[r²SCAN+rVV10 with HSE06 band edges] Ag3InGa2Se6 [I-4], Se vacancy, site 8g at 0.23 0.26 0.12 (remark: further charges may be stable): E(2+/0) - E_VBM = 0.17 eV, E_CBM - E(2+/0) = 1.09 eV, E(0/-) - E_VBM = 1.21 eV, E_CBM - E(0/-) = 0.06 eV
[HSE06] c-boron nitride, point defect Ge_B (remark: further charges may be stable): E(+/0) - E_VBM = 5.69 eV, E_CBM - E(+/0) = 0.11 eV
[r²SCAN with HSE06 band edges] La₃AgSiSe₇ [P6₃], point defect V_Si: E(2+/+) - E_VBM = 0.75 eV, E_CBM - E(2+/+) = 1.61 eV, E(+/0) - E_VBM = 0.79 eV, E_CBM - E(+/0) = 1.57 eV, E(0/2-) - E_VBM = 1.11 eV, E_CBM - E(0/2-) = 1.25 eV
[r²SCAN with HSE06 band edges] Suzuki-type Na₆CdCl₈, point defect Mg_Na (remark: further charges may be stable): E(+/0) - E_VBM = 4.02 eV, E_CBM - E(+/0) = 1.58 eV